{"compound": "CsAlGeSe3", "space_group": "Cmcm", "method": "r²SCAN with spin–orbit coupling", "r2SCAN Eg w/ SOC [eV]": 0.95}
{"compound": "Rb2Li2CeS4", "space_group": "C2/m", "method": "r²SCAN+rVV10", "electron DOS mass mde [m_0]": 28, "effective density of states at the conduction band edge at 300 K [cm^-3]": 3.7e+21, "energy separation to the next conduction band [eV]": 0.01, "hole effective mass mp* [m_0]": 2.4, "hole DOS mass mdh [m_0]": 3.2, "effective density of states in the valence band at 300 K [cm^-3]": 1.4e+20}
{"compound": "La4Sb3Te", "space_group": "P2/c", "method": "r²SCAN+rVV10", "DOS at EF with SOC [per eV per atom]": 0.30}
{"compound": "YbMgCd2", "space_group": "Fm-3m", "method": "r²SCAN", "absorption cross section per unit volume of a small sphere in water from 400 to 700 nm [μm²/μm³]": 19, "absorption cross section per unit volume of a small sphere in water from 700 to 1350 nm [μm²/μm³]": 4.8}
{"compound": "RbRh3S5", "space_group": "C2/m", "method": "r²SCAN shifted to the HSE06 gap", "calculated absorption edge offset above Eg [eV]": 0.41, "E_onset (direct absorption, α = 10/μm) [eV]": 1.78, "589 nm absorption coefficient due to k-conserving transitions [per μm]": 28, "maximum theoretical PV efficiency for a 0.5-micrometer-thick absorber (direct absorption only) [%]": 21.0}
{"compound": "NaAg2SeCl8", "space_group": "P2/m", "method": "r²SCAN+rVV10", "enthalpy of formation [eV atom⁻¹]": -0.8}
{"compound": "Ba2IrPtN", "space_group": "P4/mmm", "method": "r²SCAN+rVV10", "avg. Im ε_inter for λ from 800 to 2500 nm": 11}
{"compound": "Sc2Rh3Al", "space_group": "Cmmm", "method": "r²SCAN", "scandium 3d occupation number per atom": 1.8, "barycentre of the filled part of the Sc 3d band referenced to the Fermi energy [eV]": -2.97, "rhodium 4d occupation number per atom": 8.4, "barycentre of the filled part of the Rh 4d band referenced to the Fermi energy [eV]": -3.06, "aluminum 3p occupation number per atom": 2.2, "barycentre of the filled part of the Al 3p band referenced to the Fermi energy [eV]": -3.69}
{"compound": "Tl3Sc(AsO4)2", "space_group": "P-3m1", "method": "r²SCAN", "As quadrupolar coupling constant CQ (absolute value) [MHz]": 41.0, "max. NQR freq. (As) [MHz]": 20.5}
{"compound": "SrCa2Ag3", "space_group": "P4/mmm", "method": "r²SCAN", "remark": "metallic, and in good metals electrons carry most of the heat", "bulk/shear modulus ratio": 2.33, "speed of longitudinal sound waves [km/s]": 3.36, "transverse elastic wave velocity vt [km/s]": 1.76, "average elastic wave velocity vm [km/s]": 1.97, "θD [K]": 196, "lower limit of lattice thermal conductivity [W/(m K)]": 0.43}
{"compound": "HfTiO4", "space_group": "I-4m2", "method": "r²SCAN", "hafnium 5d occupation number per atom": 1.7, "hafnium 5d band centre (filled states only, valence band top at zero) [eV]": -3.50, "titanium 3d occupation number per atom": 1.9, "titanium 3d band centre (filled states only, valence band top at zero) [eV]": -3.19, "oxygen 2p occupation number per atom": 4.9, "oxygen 2p band centre (filled states only, valence band top at zero) [eV]": -2.38}
{"compound": "CaMg2MoN4", "space_group": "Pmn2_1", "method": "r²SCAN", "mh* (∥ a) [m_0]": 3.1, "hole effective mass along the b axis [m_0]": 3.1, "hole effective mass along c [m_0]": 5.8}
{"compound": "ZnSn(SO4)2", "space_group": "R-3", "method": "r²SCAN with spin–orbit coupling", "spin-splitting energy ΔE (VB) [meV]": 0.00, "valence-band spin-splitting coefficient α [eV Å]": 0.00, "SOC-induced conduction-band spin splitting [meV]": 0.00, "conduction-band spin-splitting constant α [eV Å]": 0.00}
{"compound": "cubic double perovskite Ba2LuBiO6", "method": "HSE06", "calculated minimum vertical gap between the valence and conduction bands [eV]": 3.45, "calculated band gap including spin-orbit coupling [eV]": 3.40, "calculated lowest direct energy gap with spin–orbit effects [eV]": 3.49}
{"compound": "V4C3S", "space_group": "P6_3/mmc", "method": "r²SCAN", "mean Bader basin volume V_Bader of V [Å^3]": 7.9, "mean Bader basin volume V_Bader of C [Å^3]": 10.8, "mean Bader basin volume V_Bader of S [Å^3]": 16.5}
{"compound": "NbW2", "space_group": "I4/mmm", "method": "r²SCAN", "unscreened Drude plasma frequency ħω_p [eV]": 6.87, "lowest unscreened intraband plasma energy over electric-field directions [eV]": 6.43, "lowest bulk plasmon energy [eV]": 15.02, "quasi-static Q_LSPR (−ε1/ε2) at 633 nm": 0.10, "solar absorptance of an opaque sample [%]": 36, "fraction of daylight transmitted by a 10-nm-thick film [%]": 20}